Computed values

Nb₂MoZrN₄ (No. 187)
functional: r2SCAN
remark: without LO-TO splitting
highest phonon wavenumber at q = 0 (without LO–TO splitting): 640 1/cm

YNaS₂ (No. 166)
functional: PET-OMAD-S (machine-learned potential)
elastic stiffness coefficient c44: 28.85 GPa
ν (Hill average): 0.224
polycrystalline longitudinal sound velocity: 5.220 km s⁻¹
S-wave velocity of the polycrystalline material: 3.114 km s⁻¹
ΘD (elastic): 365.7 K